Simulation summary

| formula | symmetry | case | method | result |
|---|---|---|---|---|
| lithium sulfide (Li2S) | No. 225 | keeping the Li2Se lattice | DFT (PBE) | mean electron effective mass 0.44 electron masses |
| Zr2TaCo2Si3 | No. 36 | (001) plane strained biaxially by -1.6% | DFT (PBEsol) | longest distance from Zr to its first shell of neighbours 3.415 Å; strain normal to the (001) plane 1.091 % |
| FeAs4 | No. 15 | (100) plane strained biaxially by +4.5% | DFT (PBEsol) | longest distance from As to its first shell of neighbours 2.648 Å; strain normal to the (100) plane -2.351 % |
| InGa2PAs2 | I-4m2 | - | DFT (PBEsol) | volume 23.5 Å³ per atom |
| Co3Fe | No. 221 | - | DFT (PBEsol) | volume 10.6 Å³ per atom |
| W3MoSe6Te2 | P3m1 | +0.75% biaxial strain in the (0001) plane | MACE-MPA-0+D3(BJ) (machine-learned potential) | energy relative to the unstrained cell 1.292 meV/atom; mean in-plane stress, positive in tension 1.264 GPa |
| ordered In0.5Al0.5P0.5Sb0.5 | No. 156 | - | PET-OMat-S (machine-learned potential) | bulk modulus 52 GPa |
| MnCoTe | No. 216 | - | DFT (LDA) | volume 15.8 Å³ per atom |
| SiC3 | R3m | +1.5% biaxial strain in the (0001) plane | MEAM (force field) | volume 7.4 Å³ per atom |
| SbFeO3 | No. 160 | +4.5% [1-100] uniaxial strain | LAK | net magnetic moment 0.99 μB per atom |
| Al3GaP4 | Cm | +2.4% uniaxial strain along [010] | DFT (PBEsol) | volume 20.6 Å³ per atom |
| ordered Ge0.875Si0.125 | No. 35 | (001) plane strained biaxially by +2% | DFT (r2SCAN) | lattice constant a 8.101 Å; lattice constant b 13.39 Å; lattice constant c 6.827 Å; density 4.812 g/cm³; mean distance to the nearest neighbour 2.438 Å; shortest distance from Ge to its first shell of neighbours 2.404 Å |
| CsCl-type cobalt aluminide | - | - | DFT (LDA) | density of states within about 0.2 eV of the Fermi level 0.447 states/eV per atom |
| Sr3Hf2ZrO9 | P4/mmm | - | DFT (PBEsol) | calculated band gap 3.45 eV |
| PdMg4 | No. 68 | - | DFT (PBEsol) | density of states within about 0.2 eV of the Fermi level 0.371 states/eV per atom |
| Rb2FCl | No. 28 | -1.5% uniaxial deformation along [100], cell otherwise fixed | DFT (PBE) | mean distance to the nearest neighbour 2.847 Å; shortest distance from Cl to its first shell of neighbours 3.121 Å; longest distance from Cl to its first shell of neighbours 3.302 Å |